Computed values

Formula & Symmetry & System & Method & Remark & Phonon frequency (below which 50% of the heat is carried) [THz] & Phonon mean free path (below which 50% of the heat is carried) [nm] \\
\hline
MgO & Fm-3m & Ca on Mg's site, neutral, 1e20 defects/cm³, 300 K, relaxation-time approximation & PBEsol (partly with r²SCAN force constants) + T-matrix and Boltzmann transport & the same calculation in r2SCAN missed its lab check & 6.1 & 36 \\
wurtzite gallium mononitride & - & substitutional As impurity at the Ga site, defect charge q = 0, n$_{def}$ = 1 × 10^20 cm^-3, T = 300 K, RTA solution & HSE06 (partly with r²SCAN force constants) + T-matrix and Boltzmann transport & the same calculation in r2SCAN missed its lab check & 2.0 & 900 \\
wurtzite ZnO & P63mc & As on O's site, neutral, 1 unpaired electron, 1e20 defects/cm³, 300 K, relaxation-time approximation & PBEsol (partly with r²SCAN force constants) + T-matrix and Boltzmann transport & the same calculation in r2SCAN missed its lab check; leaves out scattering by the defect's spin or reorientation; sensitive to a small gap between the defect's levels & 2.6 & 45 \\
zincblende indium monophosphide & F$\bar{4}$3m & substitutional Au impurity at the In site, defect conc. 1E20/cm³, zero charge, 2 unpaired e⁻, temp. 300 K, relaxation-time approx. & r²SCAN + T-matrix and Boltzmann transport & this method missed its lab check; leaves out scattering by the defect's spin or reorientation; sensitive to a small gap between the defect's levels & 1.8 & 100 \\
monoclinic hafnium(IV) oxide & - & vacancy on the O sublattice, 1E20/cm3 uncharged defects at 4-coordinated O sites, 300 K, relaxation-time approx. & PBEsol (partly with r²SCAN force constants) + T-matrix and Boltzmann transport & the same calculation in r2SCAN missed its lab check; the host's anharmonic force constants fit less well than usual; a lower structure may have been missed; this charge state may not be the stable one & 2.2 & 41 \\
rhombohedral IGZO & R3m & substitutional Cr impurity at the Ga site, ordered host, defect charge +1, spin moment 2 μ$_B$ per defect, carrier scattering of phonons omitted, defect density 1E20/cm³, 300 K, single-mode RTA & PBEsol (partly with r²SCAN force constants) + T-matrix and Boltzmann transport & the same calculation in r2SCAN missed its lab check on dopants that give free carriers; the defect's scattering is probably a little low; leaves out scattering by the defect's spin or reorientation; the real, disordered material conducts heat much less well & 1.6 & 190 \\
BN & F-43m & interstitial O, neutral, 1e20 defects/cm³, 300 K, relaxation-time approximation & PBEsol (partly with r²SCAN force constants) + T-matrix and Boltzmann transport & the same calculation in r2SCAN missed its lab check; from a small supercell, whose images affect the defect strongly & 8.6 & 160 \\
3C-carborundum & - & H interstitial defect, q = -1, defect density 1×10²⁰ cm⁻³, RTA at 300 K, without phonon-carrier scattering & r²SCAN + T-matrix and Boltzmann transport & this method missed its lab check on dopants that give free carriers; the defect's scattering is probably a little low; may not be converged in the phonon mesh & 3.8 & 1100 \\
C & Fd-3m & interstitial Fe, charge -1, 1 unpaired electron, no free-carrier scattering, 1e20 defects/cm³, 300 K, relaxation-time approximation & PBEsol (partly with r²SCAN force constants) + T-matrix and Boltzmann transport & the same calculation in r2SCAN missed its lab check on dopants that give free carriers; leaves out scattering by the defect's spin or reorientation; rough, as its spin state depends on the k-points; sensitive to a small gap between the defect's levels & 6.0 & 150 \\
beta-trisilicon tetranitride & - & substitutional As impurity at the N site, 6h N site, charge +2, As relaxed off the site, like an interstitial beside a vacancy, no free-carrier scattering, 1e20 defects/cm³, 300 K, relaxation-time approximation & PBEsol (partly with r²SCAN force constants) + T-matrix and Boltzmann transport & the same calculation in r2SCAN missed its lab check on dopants that give free carriers; the defect's scattering is probably a little low; this method makes the pure crystal's conductivity far too high & 4.0 & 55 \\
zincblende Ge$_{0.5}$Si$_{0.5}$ & - & substitutional Mg impurity at the Ge site, ordered model, q = -2, n$_{def}$ = 1×10²⁰ cm⁻³, T = 300 K, BTE-RTA without phonon-carrier scattering & HSE06 (partly with r²SCAN force constants) + T-matrix and Boltzmann transport & the same calculation in r2SCAN missed its lab check on dopants that give free carriers; the change in the bonds probably reaches beyond the atoms calculated; the real, disordered material conducts heat much less well & 1.5 & 730 \\
baddeleyite (zirconium(IV) oxide) & - & substitutional B impurity at the Zr site, charge state -1, off-site B (interstitial–vacancy-like), free-carrier scattering neglected, defect concentration 1×10²⁰ cm⁻³, 300 K, RTA & PBEsol (partly with r²SCAN force constants) + T-matrix and Boltzmann transport & the same calculation in r2SCAN missed its lab check on dopants that give free carriers; the defect's scattering is probably a little low; the host's anharmonic force constants fit less well than usual & 2.6 & 20 \\
sapphire (aluminum(III) oxide) & - & substitutional Ba impurity at the Al site, charge state -1, off-center Ba, free-carrier scattering neglected, defect concentration 1×10²⁰ cm⁻³, 300 K, RTA & PBEsol (partly with r²SCAN force constants) + T-matrix and Boltzmann transport & the same calculation in r2SCAN missed its lab check on dopants that give free carriers; the defect's scattering is probably a little low & 4.6 & 35 \\
cubic boron monoarsenide & F$\bar{4}$3m & N interstitial defect, q = +1, defect density 1×10²⁰ cm⁻³, RTA at 300 K, without phonon-carrier scattering & r²SCAN + T-matrix and Boltzmann transport & this method missed its lab check on dopants that give free carriers; rough, as an atom is too loosely held to be harmonic & 3.2 & 160 \\
monoclinic gallium sesquioxide & - & substitutional P impurity at the O site, O site (CN = 3, 2 tetrahedral Ga neighbors), Q = +1, P off-site after relaxation, w/o free-carrier scattering, defect conc. 1E20/cm3, temp. 300 K, relaxation-time approx. & HSE06 (partly with r²SCAN force constants) + T-matrix and Boltzmann transport & the same calculation in r2SCAN missed its lab check on dopants that give free carriers; the defect's scattering is probably a little low & 2.0 & 78 \\
zinc-blende AlP & F-43m & As on Al's site, neutral, 1e20 defects/cm³, 300 K, relaxation-time approximation & PBEsol (partly with r²SCAN force constants) + T-matrix and Boltzmann transport & the same calculation in r2SCAN missed its lab check; from a small supercell, whose images affect the defect strongly & 3.1 & 72 \\